First-principles data

At the a mean-field microkinetic model on rev-vdW-DF2 (worse than guessing on published processes) level, thermal ALD, film: CoSi$_{2}$, starting surface: CoSi$_{2}$(111), Si-terminated, pulse sequence: CoCl$_{2}$, SiH$_{3}$N(CH$_{3}$)$_{2}$ (doses: 10 Pa for 2 s then 100 Pa for 10 s, with 5 s purges) (remark: this model missed its lab check; growth from the precursor alone may be false; some by-products' volatility is assumed; saturation is unsure, as dense layers rebuild the surface; no growth of CoSi2, with solid C favoured; that may be false, as this functional puts deposition too far uphill; not yet steady; growth may be false, as a reactant would probably just condense) shows a net growth per cycle (GPC) of Co at 100 °C of 0.011 atoms/nm² and a net growth per cycle (GPC) of Si at 100 °C of -0.0057 atoms/nm².